formula  space group  method  result
hexagonal intermetallic Ca2ZnSn3  P6_3/mmc  r2SCAN  mean Ca Bader volume 15.7 Å³; mean Zn Bader volume 21.3 Å³; mean Sn Bader volume 37.6 Å³
orthorhombic intermetallic Fe3Rh2Pt3  Immm  r2SCAN  mean Fe Bader volume 10.0 Å³; mean Rh Bader volume 14.5 Å³; mean Pt Bader volume 17.7 Å³
Bi2Sn3Te6  R-3m  r2SCAN+rVV10  mean Bi Bader volume 27.7 Å³; mean Sn Bader volume 25.6 Å³; mean Te Bader volume 38.8 Å³
CaLaBi6  P4/mmm  r2SCAN+rVV10  mean Ca Bader volume 15.3 Å³; mean La Bader volume 24.2 Å³; mean Bi Bader volume 34.1 Å³
LaMg4Ni2  P42/mnm  r2SCAN  mean La Bader volume 24.2 Å³; mean Mg Bader volume 9.4 Å³; mean Ni Bader volume 39.1 Å³
tetragonal Sc2Rh5InB2 (scandium rhodium indium boride)  P4/mbm  r2SCAN  mean Sc Bader volume 10.1 Å³; mean Rh Bader volume 17.5 Å³; mean In Bader volume 15.4 Å³; mean B Bader volume 7.6 Å³
rossite (CaV2O6·4H2O)  -  r2SCAN  mean Ca Bader volume 12.0 Å³; mean V Bader volume 7.2 Å³; mean O Bader volume 16.4 Å³; mean H Bader volume 1.9 Å³
AgAu2Sn8  C2/m  r2SCAN  mean Ag Bader volume 21.6 Å³; mean Au Bader volume 25.0 Å³; mean Sn Bader volume 25.5 Å³
rhombohedral ordered Sn0.5Ge0.5Se  R3m  r2SCAN+rVV10  mean Sn Bader volume 27.3 Å³; mean Ge Bader volume 19.5 Å³; mean Se Bader volume 29.7 Å³
Y6Pd2Ga  Immm  r2SCAN  mean Y Bader volume 21.9 Å³; mean Pd Bader volume 32.1 Å³; mean Ga Bader volume 40.5 Å³
monoclinic C13H8N2OTe  C2  r2SCAN+rVV10  mean C Bader volume 10.5 Å³; mean H Bader volume 6.6 Å³; mean O Bader volume 18.7 Å³; mean N Bader volume 15.7 Å³; mean Te Bader volume 30.4 Å³
Sc4NiAl12  Im-3m  r2SCAN  mean Sc Bader volume 11.8 Å³; mean Ni Bader volume 27.8 Å³; mean Al Bader volume 17.5 Å³